First-principles data

We ran PBEsol on rescaled r²SCAN geometries on brittle cleavage parallel to the (100) crystallographic plane of aluminum nitride (AlN) [No. 216] (cut between atomic planes 1.09 Å apart, with N outermost on one side and Al on the other) (remark: not checked against measurements) and found that its maximum traction under rigid separation (estimated at the r2SCAN peak-traction opening) is 82.8 GPa. We ran DFT (r2SCAN) on brittle cleavage parallel to the (0001) crystallographic plane of indium gallium zinc oxide (InGaZnO<sub>4</sub>) [No. 160] (cation-ordered R3m structure, cut between atomic planes 1.96 Å apart, with O outermost on one side and Ga and O on the other) (remark: not checked against measurements) and found that its maximum traction under rigid separation is 28.9 GPa and its displacement jump at peak traction is 0.5 Å. We ran DFT (r2SCAN) on brittle cleavage parallel to the (210) crystallographic plane of sodium chloride (NaCl) [No. 225] (cut between atomic planes 1.25 Å apart, with Na and Cl outermost on both sides) (remark: not checked against measurements; may be a few % off, from the grid) and found that its maximum traction under rigid separation is 4.16 GPa and its displacement jump at peak traction is 0.6 Å.